Computed values

Formula; Case; Theory; Remark; XPS chemical shift of Hf 4f7/2 from the substrate component [eV]
hydroxylated monoclinic HfO2(-111), with 2.3 terminal OH and 2.3 bridging OH per nm²; "surface Hf atom (bonded to 6 O, and to O of the adsorbate; 1.8 Å below the adsorbate-free surface's top heavy atom; one of 2 alike) beside the adsorbed product of the step OH* + CF3COOH → O2CCF3* + H2O, coverage 0.76 per nm²"; HSE06 ΔSCF on r²SCAN+rVV10 geometries; "its lab check passed, but had no case like this; the product may have lower forms; less sure for a transition metal in a compound"; 0.14